DFT results

VCrNiPt (space group Pmmm) was studied in r2SCAN, where its zz component of the Pt electric-field-gradient tensor in its principal axis system equals 4.41 ×10²¹ V/m² and its EFG asymmetry (Pt) equals 0.56.
Within r²SCAN+rVV10, monoclinic HgV<sub>2</sub>Te<sub>4</sub> (space group C2/m, No. 12) is found to have a zz component of the Hg electric-field-gradient tensor in its principal axis system of 17.5 ×10²¹ V/m², an EFG asymmetry (Hg) of 0.52, a magnitude of the Hg quadrupole coupling constant of 164 MHz and a frequency of the uppermost Hg NQR line of 85.4 MHz.
orthorhombic BaHgSnS<sub>4</sub> (space group Ama2, No. 40) was studied in r²SCAN+rVV10, where its zz component of the Hg electric-field-gradient tensor in its principal axis system equals -29.5 ×10²¹ V/m² and its EFG asymmetry (Hg) equals 0.76.
Within r2SCAN, Ba3Mg4Au4 (space group I-43m) is found to have a zz component of the Au electric-field-gradient tensor in its principal axis system of -18.3 ×10²¹ V/m², an EFG asymmetry (Au) of 0.00, a magnitude of the Au quadrupole coupling constant of 241 MHz and a frequency of the uppermost Au NQR line of 121 MHz.
Within r2SCAN, monoclinic Ca<sub>2</sub>AuSi<sub>2</sub> (space group C2/m, No. 12) is found to have a zz component of the Au electric-field-gradient tensor in its principal axis system of 50.4 ×10²¹ V/m², an EFG asymmetry (Au) of 0.04, a magnitude of the Au quadrupole coupling constant of 667 MHz and a frequency of the uppermost Au NQR line of 333 MHz.
V12IrPt3 (space group Pmmm) was studied in r2SCAN, where its zz component of the Ir electric-field-gradient tensor in its principal axis system equals 0.25 ×10²¹ V/m², its EFG asymmetry (Ir) equals 0.41, its magnitude of the Ir quadrupole coupling constant equals 4.96 MHz and its frequency of the uppermost Ir NQR line equals 2.55 MHz.
Within r2SCAN, PdGeIrO6 (space group P-31c) is found to have a zz component of the Ir electric-field-gradient tensor in its principal axis system of 12.7 ×10²¹ V/m² and an EFG asymmetry (Ir) of 0.00.
tetragonal Ni<sub>2</sub>Pt<sub>9</sub>Au (space group P4/mmm, No. 123) was studied in r2SCAN, where its zz component of the Au electric-field-gradient tensor in its principal axis system equals 2.31 ×10²¹ V/m² and its EFG asymmetry (Au) equals 0.00.
orthorhombic PuNiIr (space group Imma, No. 74) was studied in r2SCAN, where its zz component of the Ir electric-field-gradient tensor in its principal axis system equals -25.2 ×10²¹ V/m² and its EFG asymmetry (Ir) equals 0.33.
monoclinic SrGaIrO<sub>5</sub> (space group C2/c, No. 15) was studied in r2SCAN, where its zz component of the Ir electric-field-gradient tensor in its principal axis system equals 35.4 ×10²¹ V/m², its EFG asymmetry (Ir) equals 0.68, its magnitude of the Ir quadrupole coupling constant equals 698 MHz and its frequency of the uppermost Ir NQR line equals 375 MHz.
Within r2SCAN, SrOs4Sb12 (space group Im-3) is found to have a zz component of the Os electric-field-gradient tensor in its principal axis system of 12.9 ×10²¹ V/m², an EFG asymmetry (Os) of 0.00, a magnitude of the Os quadrupole coupling constant of 268 MHz and a frequency of the uppermost Os NQR line of 134 MHz.
Within r2SCAN, orthorhombic NiPt<sub>2</sub> (space group Immm, No. 71) is found to have a zz component of the Pt electric-field-gradient tensor in its principal axis system of -1.22 ×10²¹ V/m² and an EFG asymmetry (Pt) of 0.83.